| Compound | Space group | System | Functional | Density of states within about 0.4 eV of the Fermi level [states/eV per atom] |
|---|---|---|---|---|
| BaZn2AlSn | I4mm | In substituting for Al, 1 in 5 | r²SCAN+SOC | 0.325 |